Relaxed structures from a DFT study of interstitial H near the interface of Al2O3 on 4H-SiC(0001)

They can include metastable forms and reference structures, such as a clean host or a free molecule. Learned potentials proposed many of the starting structures, and made any amorphous part.

A periodic cell (Al50C75H5O81Si75, charge -1), relaxed in HSE06:
286
Lattice="11.0974 0 0 -0.4268 11.0892 0 0.2194 0.2714 24.2736" pbc="T T T"
C 8.18 0.769 0.111
C 2.235 2.304 0.249
C 10.324 3.072 0.21
C 7.301 3.719 0.228
C 4.285 4.452 0.229
C 6.494 6.644 0.214
C 0.448 8.196 0.22
C 0.083 0.052 0.275
C 5.183 1.48 0.297
C 3.462 7.498 0.297
C 8.685 8.891 0.27
C 5.602 9.585 0.269
C 2.629 10.322 0.264
C 1.292 5.221 0.383
C 9.465 5.958 0.439
Si 6.492 0.235 0.812
Si 3.472 0.956 0.841
Si 0.482 1.818 0.812
Si 8.605 2.494 0.781
Si 5.595 3.233 0.844
Si 4.752 6.188 0.794
Si 6.911 8.378 0.829
Si 9.018 10.661 0.85
Si 7.731 5.426 0.899
Si 1.722 7.001 0.864
Si 0.934 9.876 0.9
Si 2.631 4.008 0.987
Si 9.929 7.682 0.992
Si 3.918 9.18 0.983
Si 10.71 4.719 1.065
C 6.474 0.276 2.735
C 0.5 1.778 2.737
C 8.604 2.498 2.721
C 4.749 6.207 2.728
C 6.919 8.406 2.745
C 3.468 1.026 2.754
C 5.602 3.242 2.752
C 2.615 3.993 2.836
C 7.734 5.448 2.792
C 1.763 6.948 2.78
C 3.911 9.166 2.844
C 0.913 9.895 2.798
C 9.026 10.644 2.756
C 10.72 4.718 2.893
C 9.889 7.683 2.852
Si 1.767 0.534 3.389
Si 9.88 1.281 3.373
Si 6.895 2.004 3.36
Si 3.907 2.743 3.4
Si 0.912 3.479 3.445
Si 8.997 4.21 3.427
Si 6.02 4.968 3.388
Si 3.053 5.732 3.408
Si 8.171 7.177 3.416
Si 5.199 7.923 3.391
Si 2.195 8.67 3.427
Si 10.305 9.42 3.419
Si 7.321 10.14 3.38
Si 4.338 10.895 3.401
Si 0.071 6.458 3.459
C 1.764 0.539 5.293
C 9.876 1.283 5.284
C 6.887 2.012 5.274
C 3.903 2.753 5.3
C 0.914 3.486 5.327
C 9.009 4.225 5.317
C 6.024 4.975 5.29
C 3.049 5.72 5.307
C 0.064 6.453 5.339
C 8.165 7.188 5.311
C 5.187 7.925 5.296
C 2.191 8.666 5.321
C 10.299 9.419 5.311
C 7.313 10.143 5.285
C 4.327 10.895 5.299
Si 6.461 0.288 5.908
Si 3.47 1.031 5.916
Si 0.485 1.762 5.926
Si 8.584 2.502 5.919
Si 5.613 3.248 5.908
Si 2.625 3.989 5.923
Si 10.724 4.722 5.936
Si 7.732 5.465 5.924
Si 4.756 6.208 5.927
Si 1.77 6.944 5.946
Si 9.872 7.692 5.929
Si 6.886 8.423 5.925
Si 3.904 9.164 5.921
Si 0.912 9.902 5.925
Si 9.016 10.648 5.914
C 6.45 0.286 7.799
C 3.467 1.034 7.805
C 0.484 1.764 7.815
C 8.575 2.507 7.813
C 5.614 3.257 7.802
C 2.62 3.991 7.816
C 10.722 4.724 7.822
C 7.739 5.475 7.808
C 4.753 6.212 7.819
C 1.766 6.938 7.832
C 9.871 7.696 7.809
C 6.879 8.428 7.816
C 3.895 9.167 7.821
C 0.913 9.896 7.815
C 9.011 10.651 7.804
Si 8.144 0.779 8.436
Si 5.179 1.53 8.418
Si 2.195 2.266 8.438
Si 10.286 2.991 8.43
Si 4.33 4.484 8.435
Si 9.444 5.976 8.441
Si 0.48 8.168 8.449
Si 8.584 8.925 8.44
Si 2.613 10.404 8.448
Si 10.727 11.123 8.433
Si 7.315 3.766 8.452
Si 1.333 5.213 8.454
Si 6.465 6.7 8.455
Si 3.471 7.442 8.455
Si 5.601 9.655 8.461
C 8.118 0.775 10.333
C 5.174 1.547 10.29
C 2.196 2.276 10.348
C 10.269 2.979 10.312
C 4.327 4.482 10.331
C 9.458 5.996 10.314
C 6.468 6.698 10.342
C 0.485 8.157 10.346
C 8.576 8.935 10.319
C 10.728 11.111 10.319
C 7.321 3.791 10.373
C 1.326 5.199 10.362
C 3.459 7.441 10.355
C 5.586 9.653 10.371
C 2.607 10.418 10.355
Si 3.485 1.061 10.948
Si 0.473 1.758 10.896
Si 8.553 2.495 10.896
Si 5.617 3.26 10.919
Si 2.623 3.998 10.937
Si 10.685 4.718 10.939
Si 4.764 6.214 10.94
Si 8.999 10.654 10.913
Si 6.402 0.297 10.976
Si 7.788 5.538 11.033
Si 1.755 6.914 10.963
Si 9.858 7.719 10.96
Si 6.878 8.419 10.994
Si 3.876 9.166 10.962
Si 0.906 9.876 10.951
H 0.497 1.721 12.372
H 4.733 6.184 12.431
O 10.563 4.651 12.521
O 9.078 10.743 12.547
O 6.176 0.378 12.609
O 3.615 1.157 12.622
O 8.427 2.427 12.557
O 5.594 3.188 12.593
O 2.764 4.021 12.617
O 1.843 6.867 12.628
O 9.749 7.899 12.612
O 6.917 8.289 12.591
O 3.746 9.272 12.613
O 0.879 9.675 12.599
O 8.007 5.706 12.663
Al 3.99 2.914 13.548
Al 4.247 10.854 13.486
Al 8.115 7.443 13.561
Al 6.89 2.343 13.733
Al 9.326 4.127 13.658
Al 2.016 8.503 13.675
Al 10.188 9.431 13.695
Al 9.549 1.05 13.762
Al 2.539 5.451 13.912
O 10.298 2.634 14.151
O 10.491 11.128 14.41
O 7.935 1.032 14.617
O 5.066 1.929 14.628
O 7.704 3.78 14.561
O 8.724 8.904 14.621
O 2.703 10.167 14.596
O 3.895 4.414 14.716
O 2.87 7.114 14.723
O 0.483 8.727 14.781
O 2.014 1.727 14.875
O 1.234 4.604 14.937
Al 1.108 11.097 14.868
O 9.721 5.267 15.04
Al 0.684 2.849 15.058
O 5.156 10.435 15.107
O 7.582 6.853 15.225
Al 7.849 5.159 15.695
Al 6.631 11.213 15.807
Al 0.104 5.562 15.929
Al 3.836 9.652 16.068
Al 8.162 8.419 16.234
Al 4.634 1.451 16.265
Al 4.369 4.441 16.413
Al 2.888 7.213 16.48
O 10.974 2.444 16.646
Al 0.419 8.667 16.618
O 0.612 10.669 16.6
O 6.152 4.391 16.69
O 1.016 6.901 16.69
O 4.57 8.023 16.794
O 6.288 1.405 16.871
O 2.349 8.913 16.887
O 7.351 10.041 16.907
O 3.454 11.149 17.008
O 3.943 2.843 17.145
O 9.745 8.512 17.146
O 8.732 5.06 17.287
O 3.216 5.596 17.26
Al 0.215 0.941 17.486
Al 6.801 2.959 17.623
O 0.172 4.809 17.577
Al 9.899 3.61 17.661
O 7.337 7.474 17.711
O 8.465 2.545 17.846
Al 1.958 10.523 17.894
Al 5.65 7.716 18.181
O 1.782 1.147 18.316
Al 1.696 5.398 18.316
Al 8.641 6.458 18.364
O 10.093 0.256 18.525
Al 3.046 2.328 18.582
O 0.622 9.114 18.646
Al 7.133 10.316 18.715
O 5.633 9.379 18.939
Al 9.945 9.042 18.979
O 2.109 3.762 19.102
Al 9.06 1.514 19.34
O 10.306 2.893 19.276
O 6.209 3.467 19.298
O 5.45 6.357 19.449
O 9.826 7.241 19.4
O 7.339 0.823 19.487
O 2.676 10.154 19.459
O 8.298 9.392 19.642
O 1.59 6.555 19.694
O 4.094 1.636 19.832
O 8.201 5.481 19.772
Al 1.83 8.429 19.851
Al 0.701 3.192 20.044
Al 6.55 5.078 19.954
O 3.617 8.03 19.951
Al 4.26 9.678 19.961
Al 5.746 2.228 20.498
H 2.331 10.935 20.813
Al 9.421 6.312 20.942
Al 4.437 6.877 20.921
O 1.207 1.806 20.95
O 10.36 9.743 21.04
O 9.531 1.132 21.181
O 0.509 4.476 21.167
Al 11.16 0.446 21.492
Al 3.013 1.88 21.545
Al 1.418 6.02 21.476
Al 8.563 9.234 21.451
O 3.34 5.66 21.636
O 1.653 8.744 21.634
O 4.455 10.165 21.618
O 4.549 2.998 21.657
O 8.248 7.438 21.662
O 7.145 2.329 21.774
O 6.471 5.14 21.772
O 10.922 6.938 21.792
O 5.701 7.795 21.785
O 2.292 11.244 21.758
O 7.201 10.288 22.002
O 9.178 4.737 22.077
Al 8.173 0.9 22.349
Al 7.622 3.93 22.541
Al 6.892 6.766 22.541
Al 0.025 8.628 22.516
Al 5.693 9.441 22.615
Al 3.901 4.276 22.688
Al 2.865 9.762 22.667
Al 10.791 4.318 22.765
O 2.641 2.877 23.073
O 9.347 9.113 23.147
O -0.05 11.259 23.138
O 1.208 5.318 23.242
O 3.69 8.208 23.189
H 5.402 1.767 23.476
H 9.736 6.313 23.627

A periodic cell (Al50C75H4O81Si75), relaxed in r2SCAN:
285
Lattice="11.0974 0 0 -0.4268 11.0892 0 0.2194 0.2714 24.2736" pbc="T T T"
C 8.185 0.795 0.098
C 4.279 4.468 0.14
C 0.46 8.222 0.137
C 10.34 3.127 0.231
C 7.315 3.746 0.224
C 6.483 6.682 0.181
C 8.685 8.944 0.23
C 5.583 9.633 0.204
C 2.606 10.419 0.185
C 0.06 0.166 0.297
C 5.182 1.524 0.276
C 2.243 2.336 0.322
C 3.461 7.551 0.29
C 1.294 5.262 0.376
C 9.463 6.001 0.418
Si 6.498 0.268 0.778
Si 8.621 2.525 0.777
Si 5.609 3.27 0.819
Si 4.764 6.199 0.763
Si 6.898 8.419 0.776
Si 0.939 9.922 0.827
Si 9.012 10.707 0.847
Si 3.507 0.992 0.889
Si 0.471 1.899 0.922
Si 7.73 5.458 0.877
Si 1.737 7.039 0.863
Si 9.937 7.721 0.946
Si 3.92 9.261 0.929
Si 2.677 4.052 0.973
Si 10.706 4.756 1.069
C 6.473 0.318 2.712
C 8.608 2.537 2.719
C 5.6 3.285 2.733
C 4.745 6.243 2.701
C 6.917 8.455 2.706
C 0.903 9.946 2.743
C 9.032 10.693 2.745
C 3.476 1.067 2.775
C 0.505 1.841 2.796
C 2.621 4.041 2.824
C 7.733 5.491 2.772
C 1.761 6.995 2.767
C 9.893 7.731 2.811
C 3.902 9.221 2.799
C 10.722 4.77 2.893
Si 1.772 0.573 3.401
Si 9.878 1.325 3.395
Si 6.898 2.043 3.355
Si 3.917 2.788 3.41
Si 8.998 4.253 3.428
Si 6.025 5.007 3.381
Si 3.059 5.775 3.409
Si 8.172 7.221 3.393
Si 5.199 7.966 3.361
Si 2.195 8.722 3.405
Si 10.308 9.461 3.405
Si 7.324 10.181 3.365
Si 4.352 10.932 3.405
Si 0.922 3.541 3.471
Si 0.067 6.506 3.454
C 1.764 0.573 5.294
C 9.874 1.323 5.292
C 6.886 2.052 5.266
C 3.902 2.795 5.301
C 0.918 3.535 5.339
C 9.009 4.266 5.314
C 6.024 5.015 5.28
C 3.048 5.762 5.302
C 0.062 6.497 5.329
C 8.166 7.229 5.29
C 5.185 7.965 5.271
C 2.19 8.71 5.298
C 10.301 9.458 5.296
C 7.315 10.183 5.269
C 4.332 10.932 5.292
Si 6.464 0.327 5.91
Si 3.471 1.068 5.923
Si 0.485 1.804 5.937
Si 8.58 2.545 5.929
Si 5.613 3.29 5.917
Si 2.626 4.034 5.942
Si 10.721 4.768 5.948
Si 7.73 5.508 5.927
Si 4.754 6.25 5.927
Si 1.767 6.988 5.947
Si 9.869 7.733 5.929
Si 6.885 8.462 5.917
Si 3.903 9.201 5.918
Si 0.909 9.939 5.93
Si 9.016 10.684 5.918
C 6.455 0.322 7.793
C 3.469 1.067 7.801
C 0.486 1.798 7.816
C 8.575 2.544 7.815
C 5.614 3.293 7.804
C 2.623 4.027 7.824
C 10.721 4.761 7.826
C 7.738 5.51 7.809
C 4.753 6.246 7.814
C 1.765 6.974 7.829
C 9.868 7.729 7.804
C 6.879 8.461 7.803
C 3.898 9.198 7.81
C 0.913 9.927 7.81
C 9.014 10.682 7.801
Si 8.147 0.813 8.444
Si 5.181 1.565 8.427
Si 10.287 3.027 8.442
Si 8.582 8.958 8.448
Si 10.728 11.157 8.445
Si 2.196 2.3 8.451
Si 7.31 3.801 8.472
Si 4.331 4.519 8.455
Si 1.331 5.248 8.471
Si 9.44 6.013 8.457
Si 6.459 6.737 8.462
Si 3.47 7.476 8.463
Si 0.475 8.203 8.46
Si 5.603 9.691 8.461
Si 2.614 10.434 8.451
C 8.128 0.803 10.331
C 5.177 1.572 10.291
C 10.275 3.007 10.316
C 4.327 4.51 10.348
C 9.452 6.024 10.326
C 6.461 6.732 10.34
C 0.48 8.186 10.347
C 8.576 8.96 10.321
C 2.612 10.438 10.343
C 10.734 11.138 10.326
C 2.201 2.3 10.35
C 7.315 3.817 10.39
C 1.323 5.226 10.373
C 3.459 7.47 10.356
C 5.594 9.687 10.362
Si 0.48 1.784 10.913
Si 8.562 2.521 10.911
Si 9.005 10.674 10.93
Si 6.416 0.327 10.984
Si 3.488 1.073 10.95
Si 5.61 3.279 10.963
Si 2.623 4.02 10.963
Si 10.681 4.742 10.963
Si 4.764 6.243 10.962
Si 1.752 6.944 10.977
Si 9.857 7.743 10.985
Si 6.877 8.449 11.01
Si 3.89 9.194 10.972
Si 0.918 9.898 10.97
Si 7.777 5.569 11.054
H 0.509 1.75 12.386
O 10.531 4.658 12.54
H 4.737 6.219 12.451
O 6.211 0.427 12.615
O 3.61 1.138 12.611
O 8.453 2.433 12.562
O 5.567 3.166 12.627
O 2.754 4.013 12.635
O 1.823 6.897 12.628
O 9.74 7.914 12.63
O 6.904 8.329 12.604
O 3.804 9.301 12.608
O 0.921 9.697 12.605
O 9.074 10.743 12.558
O 7.953 5.761 12.671
Al 4.283 10.871 13.532
Al 3.918 2.818 13.61
Al 8.071 7.446 13.6
Al 6.892 2.292 13.722
Al 9.351 4.067 13.711
Al 2.014 8.481 13.701
Al 9.576 1.027 13.794
Al 10.158 9.41 13.751
Al 2.565 5.398 13.963
O 10.335 2.602 14.181
O 10.512 11.108 14.419
O 7.962 1.002 14.608
O 5.039 1.796 14.627
O 7.712 3.739 14.551
O 2.737 10.142 14.598
O 2.903 7.064 14.71
O 8.674 8.897 14.654
O 2.077 1.722 14.8
O 3.899 4.319 14.753
O 0.476 8.719 14.773
O 1.24 4.566 14.937
Al 1.143 11.074 14.856
Al 0.73 2.816 15.084
O 9.718 5.217 15.073
O 5.22 10.36 15.093
O 7.571 6.814 15.262
Al 7.833 5.108 15.723
Al 6.686 11.149 15.795
Al 0.111 5.52 15.948
Al 3.893 9.575 16.059
Al 4.702 1.384 16.314
Al 8.097 8.371 16.289
Al 4.424 4.361 16.443
Al 2.903 7.156 16.48
O 1.019 6.869 16.607
Al 0.413 8.597 16.615
O 0.668 10.667 16.592
O 11.076 2.39 16.679
O 6.215 4.319 16.653
O 4.584 7.992 16.762
O 2.355 8.861 16.844
O 6.374 1.355 16.853
O 7.393 10.028 16.938
O 3.529 11.062 17.028
O 9.718 8.454 17.127
O 4.028 2.764 17.213
O 3.248 5.514 17.236
O 8.73 5.001 17.326
Al 0.341 0.914 17.546
Al 6.927 2.902 17.586
O 0.25 4.733 17.579
Al 9.974 3.566 17.712
O 8.588 2.442 17.833
O 7.209 7.493 17.798
Al 1.994 10.426 17.866
Al 1.81 5.185 18.326
O 1.922 1.064 18.379
Al 8.493 6.402 18.395
Al 5.408 7.782 18.354
O 0.623 8.963 18.572
O 9.831 11.288 18.61
Al 3.258 2.156 18.717
Al 7.124 10.296 18.725
Al 9.951 8.908 18.939
O 5.545 9.562 18.992
O 6.34 3.366 19.23
O 2.257 3.596 19.155
O 10.4 2.847 19.342
Al 9.173 1.438 19.361
O 9.755 7.153 19.392
O 2.648 9.976 19.425
O 7.429 0.816 19.537
O 5.53 6.214 19.468
O 3.749 7.789 19.474
O 4.59 1.194 19.595
O 1.598 6.404 19.588
Al 2.002 8.256 19.612
O 8.316 9.375 19.628
O 8.18 5.381 19.814
Al 4.239 10.476 19.809
Al 6.536 4.927 20.008
Al 0.836 3.072 20.109
Al 5.958 2.114 20.44
Al 4.426 6.834 20.746
Al 9.366 6.227 20.921
O 1.163 1.624 20.989
O 10.392 9.468 21.02
O 9.597 0.857 21.169
O 0.701 4.382 21.218
O 4.803 3.081 21.418
Al 1.508 6.073 21.393
Al 8.527 9.189 21.415
Al 10.806 11.216 21.351
O 1.79 8.16 21.484
O 3.386 5.639 21.584
O 4.264 10.205 21.585
O 8.252 7.415 21.709
O 5.623 7.794 21.72
O 7.308 2.29 21.782
O 6.534 5.122 21.831
O 10.866 6.741 21.806
O 1.495 10.633 21.91
O 7.137 10.246 21.974
O 9.235 4.658 22.069
Al 8.237 0.829 22.32
Al 0.092 8.42 22.361
Al 2.761 9.55 22.431
Al 2.022 1.213 22.482
Al 7.673 3.902 22.533
Al 3.996 4.161 22.477
Al 6.826 6.776 22.491
Al 5.582 9.457 22.509
Al 10.862 4.342 22.724
O 2.695 2.739 23.106
O 9.373 9.254 23.117
O 0.353 0.837 23.175
O 3.709 8.229 23.197
O 1.273 5.343 23.262
H 5.347 1.802 23.452
H 9.725 6.312 23.603
